DFT results

When the reaction CH3N(CH)CH2* → CH3NCH* + CH2* on Al/Ir-terminated IrAl(110) is calculated with rev-vdW-DF2, the d(N–C) at the transition state for the bond being cleaved is 1.99 Å, the absolute value of the transition-state imaginary frequency, frozen slab is 388 cm-1, the net atomic Bader charges summed over the adsorbate in the transition state is -0.65 e and the zero-point energy correction to the forward activation energy is -0.10 eV. We ran rev-vdW-DF2 on the elementary step CH₃N(C)CH₂CH₂NCH* → CH₃N(C)CH₂CH₂N* + CH* on NiAl(110) with mixed Al/Ni termination and found that its d(N–C) at the transition state for the bond being cleaved is 1.88 Å, its absolute value of the transition-state imaginary frequency, frozen slab is 440 cm-1, its net atomic Bader charges summed over the adsorbate in the transition state is -2.48 e and its zero-point energy correction to the forward activation energy is -0.06 eV. When the reaction CH3C(N)NC* → CH3CN* + CN* on Ir(111) is calculated with rev-vdW-DF2, the d(N–C) at the transition state for the bond being cleaved is 2.03 Å, the absolute value of the transition-state imaginary frequency, frozen slab is 317 cm-1, the net atomic Bader charges summed over the adsorbate in the transition state is -0.63 e and the zero-point energy correction to the forward activation energy is -0.07 eV. When the elementary step CH₂NCC* → CH₂* + CCN* on NiSi(111) with mixed Ni/Si termination is calculated with rev-vdW-DF2, the d(N–C) at the transition state for the bond being cleaved is 2.16 Å, the absolute value of the transition-state imaginary frequency, frozen slab is 365 cm-1, the net atomic Bader charges summed over the adsorbate in the transition state is -2.12 e and the zero-point energy correction to the forward activation energy is -0.11 eV. We ran rev-vdW-DF2 on decomposition of adsorbed CH₃CH(C)NCHCNC to adsorbed CH₃CH(C)NCHC and adsorbed CN on the Ni(111) surface and found that its d(N–C) at the transition state for the bond being cleaved is 1.89 Å, its absolute value of the transition-state imaginary frequency, frozen slab is 299 cm-1, its net atomic Bader charges summed over the adsorbate in the transition state is -1.32 e and its zero-point energy correction to the forward activation energy is -0.05 eV. We ran rev-vdW-DF2 on decomposition of adsorbed CHNC to adsorbed CH and adsorbed CN on the Rh(111) surface and found that its d(N–C) at the transition state for the bond being cleaved is 1.79 Å, its absolute value of the transition-state imaginary frequency, frozen slab is 541 cm-1, its net atomic Bader charges summed over the adsorbate in the transition state is -0.65 e and its zero-point energy correction to the forward activation energy is -0.07 eV. When the reaction CH3N(C)CH2* → CH3NC* + CH2* on Cu(111) is calculated with rev-vdW-DF2 (remark: a stray imaginary mode, so a lower structure may lie near), the d(N–C) at the transition state for the bond being cleaved is 2.05 Å, the absolute value of the transition-state imaginary frequency, frozen slab is 367 cm-1, the net atomic Bader charges summed over the adsorbate in the transition state is -0.68 e and the zero-point energy correction to the forward activation energy is -0.15 eV. We ran rev-vdW-DF2 on CH₂CHCHNC(ads) → CH₂CHCH(ads) + CN(ads) on δ-Ni₂Si(100) with Ni termination, axes b < a < c and found that its d(N–C) at the transition state for the bond being cleaved is 1.88 Å, its absolute value of the transition-state imaginary frequency, frozen slab is 402 cm-1, its net atomic Bader charges summed over the adsorbate in the transition state is -0.72 e and its zero-point energy correction to the forward activation energy is -0.08 eV. We ran rev-vdW-DF2 on the reaction CHNC* → CH* + CN* on Si-terminated IrSi(011) (axes b < a < c) and found that its d(N–C) at the transition state for the bond being cleaved is 2.17 Å, its absolute value of the transition-state imaginary frequency, frozen slab is 314 cm-1, its net atomic Bader charges summed over the adsorbate in the transition state is -1.11 e and its zero-point energy correction to the forward activation energy is -0.08 eV.